Relaxed structures from a DFT study of WC (P-6m2); WC-type structure, under a constant hydrostatic tension of 2 GPa, in tension along [2-1-10]

They can include metastable forms, forms that only their symmetry keeps from distorting, and reference structures, such as a clean host or a free molecule. Many lattices were held, and may come from another functional.

The crystal (WC), relaxed in r2SCAN with its tensile strain held at 1% and its other strains free, under a hydrostatic tension of 2 GPa:
{"group": "Amm2", "cell": {"a": 2.836, "b": 2.946, "c": 5.038}, "sites": [["C", "2b", 0.5, 0, 0.6663], ["W", "2a", 0, 0, 0.0004]]}

The crystal (WC), relaxed in r2SCAN with its tensile strain held at 2.5% and its other strains free, under a hydrostatic tension of 2 GPa:
{"group": "Amm2", "cell": {"a": 2.831, "b": 2.99, "c": 5.014}, "sites": [["C", "2b", 0.5, 0, 0.6657], ["W", "2a", 0, 0, 0.0009]]}

The crystal (WC), relaxed in r2SCAN with its tensile strain held at 5% and its other strains free, under a hydrostatic tension of 2 GPa:
{"group": "Amm2", "cell": {"a": 2.823, "b": 3.063, "c": 4.977}, "sites": [["C", "2b", 0.5, 0, 0.665], ["W", "2a", 0, 0, 0.0017]]}

The crystal (WC), relaxed in r2SCAN with its tensile strain held at 7.5% and its other strains free, under a hydrostatic tension of 2 GPa:
{"group": "Amm2", "cell": {"a": 2.815, "b": 3.136, "c": 4.942}, "sites": [["C", "2b", 0.5, 0, 0.6644], ["W", "2a", 0, 0, 0.0023]]}

The crystal (WC), relaxed in r2SCAN with its tensile strain held at 10% and its other strains free, under a hydrostatic tension of 2 GPa:
{"group": "Amm2", "cell": {"a": 2.808, "b": 3.209, "c": 4.909}, "sites": [["C", "2b", 0.5, 0, 0.664], ["W", "2a", 0, 0, 0.0027]]}

The crystal (WC), relaxed in r2SCAN with its tensile strain held at 12.5% and its other strains free, under a hydrostatic tension of 2 GPa:
{"group": "Amm2", "cell": {"a": 2.8, "b": 3.282, "c": 4.872}, "sites": [["C", "2b", 0.5, 0, 0.6633], ["W", "2a", 0, 0, 0.0034]]}

The crystal (WC), relaxed in r2SCAN with its tensile strain held at 15% and its other strains free, under a hydrostatic tension of 2 GPa:
{"group": "Amm2", "cell": {"a": 2.793, "b": 3.355, "c": 4.827}, "sites": [["C", "2b", 0.5, 0, 0.6624], ["W", "2a", 0, 0, 0.0043]]}

The crystal (WC), relaxed in r2SCAN with its tensile strain held at 17.5% and its other strains free, under a hydrostatic tension of 2 GPa:
{"group": "Amm2", "cell": {"a": 2.787, "b": 3.428, "c": 4.786}, "sites": [["C", "2b", 0.5, 0, 0.3383], ["W", "2a", 0, 0, 0.995]]}

The crystal (WC), relaxed in r2SCAN with its tensile strain held at 20% and its other strains free, under a hydrostatic tension of 2 GPa:
{"group": "Amm2", "cell": {"a": 2.782, "b": 3.5, "c": 4.745}, "sites": [["C", "2b", 0.5, 0, 0.3389], ["W", "2a", 0, 0, 0.9944]]}

The crystal (WC), relaxed in r2SCAN with its tensile strain held at 22.5% and its other strains free, under a hydrostatic tension of 2 GPa:
{"group": "Amm2", "cell": {"a": 2.777, "b": 3.573, "c": 4.698}, "sites": [["C", "2b", 0.5, 0, 0.3398], ["W", "2a", 0, 0, 0.9935]]}

The crystal (WC), relaxed in r2SCAN with its tensile strain held at 27.5% and its other strains free, under a hydrostatic tension of 2 GPa:
{"group": "Amm2", "cell": {"a": 2.764, "b": 3.719, "c": 4.573}, "sites": [["C", "2b", 0.5, 0, 0.6565], ["W", "2a", 0, 0, 0.0102]]}

The crystal (WC), relaxed in r2SCAN with its tensile strain held at 30% and its other strains free, under a hydrostatic tension of 2 GPa:
{"group": "Amm2", "cell": {"a": 2.757, "b": 3.792, "c": 4.49}, "sites": [["C", "2b", 0.5, 0, 0.6532], ["W", "2a", 0, 0, 0.0135]]}

The crystal (WC), relaxed in r2SCAN with its tensile strain held at 25% and its other strains free, under a hydrostatic tension of 2 GPa:
{"group": "Amm2", "cell": {"a": 2.77, "b": 3.646, "c": 4.633}, "sites": [["C", "2b", 0.5, 0, 0.6581], ["W", "2a", 0, 0, 0.0086]]}

The crystal (WC), relaxed in PBEsol with its tensile strain held at 1% and its other strains free, under a hydrostatic tension of 2 GPa:
{"group": "Amm2", "cell": {"a": 2.828, "b": 2.934, "c": 5.016}, "sites": [["C", "2b", 0.5, 0, 0.6662], ["W", "2a", 0, 0, 0.0005]]}

The crystal (WC), relaxed in PBEsol with its tensile strain held at 2.5% and its other strains free, under a hydrostatic tension of 2 GPa:
{"group": "Amm2", "cell": {"a": 2.823, "b": 2.977, "c": 4.993}, "sites": [["C", "2b", 0.5, 0, 0.6655], ["W", "2a", 0, 0, 0.0011]]}

The crystal (WC), relaxed in PBEsol with its tensile strain held at 5% and its other strains free, under a hydrostatic tension of 2 GPa:
{"group": "Amm2", "cell": {"a": 2.814, "b": 3.05, "c": 4.955}, "sites": [["C", "2b", 0.5, 0, 0.6646], ["W", "2a", 0, 0, 0.0021]]}

The crystal (WC), relaxed in PBEsol with its tensile strain held at 7.5% and its other strains free, under a hydrostatic tension of 2 GPa:
{"group": "Amm2", "cell": {"a": 2.805, "b": 3.123, "c": 4.915}, "sites": [["C", "2b", 0.5, 0, 0.3362], ["W", "2a", 0, 0, 0.9972]]}

The crystal (WC), relaxed in PBEsol with its tensile strain held at 10% and its other strains free, under a hydrostatic tension of 2 GPa:
{"group": "Amm2", "cell": {"a": 2.797, "b": 3.195, "c": 4.882}, "sites": [["C", "2b", 0.5, 0, 0.6631], ["W", "2a", 0, 0, 0.0036]]}

The crystal (WC), relaxed in PBEsol with its tensile strain held at 12.5% and its other strains free, under a hydrostatic tension of 2 GPa:
{"group": "Amm2", "cell": {"a": 2.789, "b": 3.268, "c": 4.843}, "sites": [["C", "2b", 0.5, 0, 0.6622], ["W", "2a", 0, 0, 0.0045]]}

The crystal (WC), relaxed in PBEsol with its tensile strain held at 15% and its other strains free, under a hydrostatic tension of 2 GPa:
{"group": "Amm2", "cell": {"a": 2.781, "b": 3.34, "c": 4.798}, "sites": [["C", "2b", 0.5, 0, 0.6612], ["W", "2a", 0, 0, 0.0054]]}

The crystal (WC), relaxed in PBEsol with its tensile strain held at 17.5% and its other strains free, under a hydrostatic tension of 2 GPa:
{"group": "Amm2", "cell": {"a": 2.774, "b": 3.413, "c": 4.756}, "sites": [["C", "2b", 0.5, 0, 0.6603], ["W", "2a", 0, 0, 0.0064]]}

The crystal (WC), relaxed in PBEsol with its tensile strain held at 20% and its other strains free, under a hydrostatic tension of 2 GPa:
{"group": "Amm2", "cell": {"a": 2.768, "b": 3.486, "c": 4.709}, "sites": [["C", "2b", 0.5, 0, 0.6592], ["W", "2a", 0, 0, 0.0074]]}

The crystal (WC), relaxed in PBEsol with its tensile strain held at 27.5% and its other strains free, under a hydrostatic tension of 2 GPa:
{"group": "Amm2", "cell": {"a": 2.747, "b": 3.703, "c": 4.513}, "sites": [["C", "2b", 0.5, 0, 0.6529], ["W", "2a", 0, 0, 0.0138]]}

The crystal (WC), relaxed in PBEsol with its tensile strain held at 30% and its other strains free, under a hydrostatic tension of 2 GPa:
{"group": "Amm2", "cell": {"a": 2.737, "b": 3.776, "c": 4.388}, "sites": [["C", "2b", 0.5, 0, 0.6467], ["W", "2a", 0, 0, 0.0199]]}

The crystal (WC), relaxed in PBEsol with its tensile strain held at 25% and its other strains free, under a hydrostatic tension of 2 GPa:
{"group": "Amm2", "cell": {"a": 2.754, "b": 3.631, "c": 4.582}, "sites": [["C", "2b", 0.5, 0, 0.6552], ["W", "2a", 0, 0, 0.0115]]}

The crystal (WC), relaxed in PBEsol with its tensile strain held at 22.5% and its other strains free, under a hydrostatic tension of 2 GPa:
{"group": "Amm2", "cell": {"a": 2.761, "b": 3.558, "c": 4.649}, "sites": [["C", "2b", 0.5, 0, 0.6574], ["W", "2a", 0, 0, 0.0093]]}

The crystal (WC), relaxed in RPBE with its tensile strain held at 1% and its other strains free, under a hydrostatic tension of 2 GPa:
{"group": "Amm2", "cell": {"a": 2.858, "b": 2.969, "c": 5.076}, "sites": [["C", "2b", 0.5, 0, 0.6663], ["W", "2a", 0, 0, 0.0004]]}

The crystal (WC), relaxed in RPBE with its tensile strain held at 2.5% and its other strains free, under a hydrostatic tension of 2 GPa:
{"group": "Amm2", "cell": {"a": 2.853, "b": 3.013, "c": 5.053}, "sites": [["C", "2b", 0.5, 0, 0.6657], ["W", "2a", 0, 0, 0.001]]}

The crystal (WC), relaxed in RPBE with its tensile strain held at 5% and its other strains free, under a hydrostatic tension of 2 GPa:
{"group": "Amm2", "cell": {"a": 2.844, "b": 3.086, "c": 5.018}, "sites": [["C", "2b", 0.5, 0, 0.6648], ["W", "2a", 0, 0, 0.0019]]}

The crystal (WC), relaxed in RPBE with its tensile strain held at 7.5% and its other strains free, under a hydrostatic tension of 2 GPa:
{"group": "Amm2", "cell": {"a": 2.836, "b": 3.16, "c": 4.978}, "sites": [["C", "2b", 0.5, 0, 0.6641], ["W", "2a", 0, 0, 0.0025]]}

The crystal (WC), relaxed in RPBE with its tensile strain held at 10% and its other strains free, under a hydrostatic tension of 2 GPa:
{"group": "Amm2", "cell": {"a": 2.829, "b": 3.233, "c": 4.945}, "sites": [["C", "2b", 0.5, 0, 0.3362], ["W", "2a", 0, 0, 0.9971]]}

The crystal (WC), relaxed in RPBE with its tensile strain held at 12.5% and its other strains free, under a hydrostatic tension of 2 GPa:
{"group": "Amm2", "cell": {"a": 2.822, "b": 3.307, "c": 4.907}, "sites": [["C", "2b", 0.5, 0, 0.3369], ["W", "2a", 0, 0, 0.9965]]}

The crystal (WC), relaxed in RPBE with its tensile strain held at 15% and its other strains free, under a hydrostatic tension of 2 GPa:
{"group": "Amm2", "cell": {"a": 2.814, "b": 3.38, "c": 4.865}, "sites": [["C", "2b", 0.5, 0, 0.6622], ["W", "2a", 0, 0, 0.0045]]}

The crystal (WC), relaxed in RPBE with its tensile strain held at 17.5% and its other strains free, under a hydrostatic tension of 2 GPa:
{"group": "Amm2", "cell": {"a": 2.808, "b": 3.454, "c": 4.823}, "sites": [["C", "2b", 0.5, 0, 0.6613], ["W", "2a", 0, 0, 0.0054]]}

The crystal (WC), relaxed in RPBE with its tensile strain held at 20% and its other strains free, under a hydrostatic tension of 2 GPa:
{"group": "Amm2", "cell": {"a": 2.803, "b": 3.527, "c": 4.779}, "sites": [["C", "2b", 0.5, 0, 0.6606], ["W", "2a", 0, 0, 0.0061]]}

The crystal (WC), relaxed in RPBE with its tensile strain held at 22.5% and its other strains free, under a hydrostatic tension of 2 GPa:
{"group": "Amm2", "cell": {"a": 2.798, "b": 3.601, "c": 4.73}, "sites": [["C", "2b", 0.5, 0, 0.6597], ["W", "2a", 0, 0, 0.007]]}

The crystal (WC), relaxed in RPBE with its tensile strain held at 27.5% and its other strains free, under a hydrostatic tension of 2 GPa:
{"group": "Amm2", "cell": {"a": 2.786, "b": 3.748, "c": 4.608}, "sites": [["C", "2b", 0.5, 0, 0.6562], ["W", "2a", 0, 0, 0.0104]]}

The crystal (WC), relaxed in RPBE with its tensile strain held at 30% and its other strains free, under a hydrostatic tension of 2 GPa:
{"group": "Amm2", "cell": {"a": 2.779, "b": 3.821, "c": 4.526}, "sites": [["C", "2b", 0.5, 0, 0.653], ["W", "2a", 0, 0, 0.0136]]}

The crystal (WC), relaxed in RPBE with its tensile strain held at 25% and its other strains free, under a hydrostatic tension of 2 GPa:
{"group": "Amm2", "cell": {"a": 2.791, "b": 3.674, "c": 4.668}, "sites": [["C", "2b", 0.5, 0, 0.3422], ["W", "2a", 0, 0, 0.9911]]}
